Computed values

## Co5AlIn2 (space group I4/mmm, tetragonal)
MACE-MPA-0 (machine-learned potential) results
average volume per atom: 13.4 Å3/atom

## MgCdGe2As4 (space group I-4), +2% uniaxial strain along [100]
PBE0 results
average volume per atom: 25.1 Å3/atom

## Zr2CoSi2 (space group C2/m)
GAM results
average volume per atom: 15.2 Å3/atom

## MnCoNi2Te8 (space group C2/m, monoclinic)
rVV10 results
remark: not the ground state
average volume per atom: 24.7 Å3/atom

## Y2B3C (space group Imm2)
r²SCAN results
average volume per atom: 11.3 Å3/atom

## LaCu2BiO2S2 (space group P4mm, tetragonal)
DFT-LDA results
average volume per atom: 15.6 Å3/atom

## MgZrNi2 (space group Fm-3m, cubic)
PET-OMat-S (machine-learned potential) results
average volume per atom: 15.2 Å3/atom

## Mg2LaZnHg (space group Cmcm, orthorhombic)
r²SCAN results
average volume per atom: 24.1 Å3/atom

## NbW2Mo9 (space group Immm, orthorhombic), under biaxial strain of +1.5% in the (010) plane
GGA-PBEsol results
average volume per atom: 15.8 Å3/atom

## Pd2CuAl (space group I4/mmm)
GAM results
average volume per atom: 14.3 Å3/atom

## SiGeO4 (space group Pnc2)
SevenNet-0+D3(BJ) (machine-learned potential) results
average volume per atom: 8.5 Å3/atom

## TaAu (space group Cmme), at 5 GPa
DFT-LDA results
average volume per atom: 16.6 Å3/atom